Formula	Case	Functional	Remark	Result
polar orthorhombic (Pca21) HfO2 with Sr on 6.25% of the cation sites and compensating vacancies on 3.12% of the O sites	(001) film at -2% biaxial strain, one quasi-random Hf30Sr2O62 cell	r2SCAN+rVV10	not checked against measurements	unit-cell dimension a 5.153 Å; cell parameter b 4.921 Å; c-axis length 5.163 Å
rutile-type TiO$_2$ with 1 N and 1 F substituted on the O sublattice per 16-formula-unit cell	lowest arrangement found, stress-free, space group Fmm2, the ideal rutile cell's axes a ≤ b	PBEsol	not checked against measurements	length of lattice vector a 4.603 Å; unit-cell edge length b 4.603 Å; cell length c 2.947 Å; volume per f.u. 31.22 Å³; largest absolute difference between a cell angle and 90° 0.6 °